Calculated properties

With LDA + Kubo-Greenwood on PBEsol geometries, we obtain for N atoms dispersed at random in the lattice interstices of Al3Sc [Pm-3m] (5.8 defects per 100 lattice sites, static lattice, directionally averaged) (remark: not checked against measurements) a residual resistivity ρ_0 of 73.5 μΩ cm and a ratio of residual resistivity ρ_0 to defect content of 13 μΩ cm per % of sites.